Simulation summary

compound & space group & system & functional & average volume per atom [Å³/atom] \\
\hline
Nb2SiO7 & P2 & - & r²SCAN+rVV10 & 12.8 \\
F2KLiMg2O10Si4 & C2/m & - & r²SCAN+rVV10 & 11.6 \\
Ge2Se5 & C2/c & - & r²SCAN+rVV10 & 28.5 \\
Be2HfMn2Sc & Imm2 & ISPIN = 1 & r²SCAN & 13.1 \\
B2In3Ti4 & Cmmm & - & r²SCAN & 15.7 \\
Mn7C & Cmcm & - & r²SCAN & 12.4 \\
CaCo5Mn2 & P4/nmm & - & r²SCAN & 15.7 \\
In2N4Sr3 & C2/m & ISPIN = 1 & r²SCAN & 18.6 \\
In3S4Sb & Pnma & - & r²SCAN+rVV10 & 24.5 \\
BiInNb3 & P-6m2 & - & r²SCAN+rVV10 & 22.3 \\
Fe3Ga2 & I4/mmm & - & r²SCAN & 12.7 \\
GeS3 & P212121 & - & r²SCAN & 25.1 \\